Calculated properties

When a two-dimensional crystal of At (Cmce, No. 64) (thickness of 2 layers) is calculated with HSE06+D3, the ionisation energy is 6.09 eV.
When the (11-20) surface of KRhTe2 (R3m) (8.2 Å film) is calculated with r²SCAN, the ionisation energy is 3.69 eV.
When the (112̄0) surface of RbK₂Bi (P6̄m2, No. 187) (film 9.3 angstroms in thickness) is calculated with r²SCAN, the ionisation energy is 2.66 eV.
When the (010) surface of FeSbSe (P21/c) (12.1 Å film) is calculated with PBEsol, the ionisation energy is 4.76 eV.
We ran LDA on the (100) surface of CdGe₂O₅ (P1̄, No. 2) (film 9.7 angstroms in thickness) and found that its ionisation energy is 7.07 eV.
When the (010) surface of anticotunnite Li₂S (film 5.6 angstroms in thickness) is calculated with rSCAN, the ionisation energy is 5.50 eV.
When the (001) surface of CaV₂O₆ (C2/c, No. 15) (film 5.6 angstroms in thickness) is calculated with PBEsol, the ionisation energy is 8.26 eV.
We ran r²SCAN+D4 on the (100) surface of CaMgP (I4/mmm, No. 139) (film 8.2 angstroms in thickness) and found that its ionisation energy is 3.18 eV.
When a sheet of PbAt2 (R-3m) (3 layers) is calculated with r²SCAN+rVV10, the ionisation energy is 5.93 eV.
We ran LAK on the (110) surface of MgSO₄ (I4₁/amd, No. 141) (film 11.6 angstroms in thickness) and found that its ionisation energy is 8.45 eV.
When the (100) surface of Cs₂HgClBr₃ (Immm, No. 71) (film 5.4 angstroms in thickness) is calculated with HISS+SOC, the ionisation energy is 6.39 eV.
When the (100) surface of Ba₄SbTe₂Cl (I4/mmm, No. 139) (film 6.9 angstroms in thickness) is calculated with r²SCAN, the ionisation energy is 3.38 eV.
When the (010) surface of Cs₂AgNbS₄ (Fddd, No. 70) (film 7.0 angstroms in thickness) is calculated with HISS+SOC, the ionisation energy is 5.51 eV.
When a thin film exposing the (001) face of NaP (thickness ~10 Å, Li replacing the outermost Na atoms) is calculated with HSE06, the ionisation energy is 3.99 eV.
We ran HISS on the (010) surface of Ga₅PAs₂Sb₂ (Cm, No. 8) (film 6.1 angstroms in thickness) and found that its ionisation energy is 5.54 eV.
When a thin film exposing the (100) face of Rb₂MgHF₃ (film thickness ca. 10 Å, Miller indices {100} in the underlying tetragonal lattice, Cs substitution at the outermost Rb positions) is calculated with r²SCAN, the ionisation energy is 4.28 eV.
When the (010) surface of MgCd₂Hg₂Te₅ (Imm2, No. 44) (film 9.2 angstroms in thickness) is calculated with HISS, the ionisation energy is 5.90 eV.
When the (110) surface of CsTiSeS₂ (P1̄, No. 2) (film 10.3 angstroms in thickness) is calculated with HSE06, the ionisation energy is 4.44 eV.
When the (010) surface of AuGaSe₂ (Pna2₁, No. 33) (film 8.5 angstroms in thickness) is calculated with LDA, the ionisation energy is 5.76 eV.
When the (112̄0) surface of FrK₂H₃ (P3̄m1, No. 164) (film 4.1 angstroms in thickness) is calculated with mTASK, the ionisation energy is 3.69 eV.
When the (112̄0) surface of UBi₂O₆ (P3̄m1, No. 164) (film 3.9 angstroms in thickness) is calculated with HISS, the ionisation energy is 7.39 eV.
We ran PBEsol on a neutral Se vacancy (4-fold site) in a sheet of AgBSe₂ (cell size N_atoms = 32) (remark: doubtful) and found that its ionisation energy is 5.38 eV.
When the (0001) surface of CdO (P6₃/mmc, No. 194) (film 7.1 angstroms in thickness) is calculated with PBEsol, the ionisation energy is 5.35 eV.
We ran TASK on the (100) surface of FrNa2SbS4 (I-42m) (3.7 Å film) and found that its ionisation energy is 5.85 eV.